ωB97M-V//r2SCAN+rVV10 with a CCSD(T) cluster correction run on α-cristobalite SiO2(101) with 4.9 single silanols per nm², reaction O-SbCl2* + H → O-SbCl* + HCl (ligand's removal by a hydrogen atom; following O-H* + SbCl3 → O-SbCl2* + HCl; the grafted Sb is bonded to one O of the surface), 1.63 nm² cell (remark: not checked against measurements) finished: adsorption energy before reaction (negative if bound) = 0.01 eV, reaction energy (from the separated reactants to the separated products) = -0.75 eV, reaction energy (from the separated reactants to the adsorbed products, before desorption) = -1.11 eV, desorption energy of the gaseous product = 0.36 eV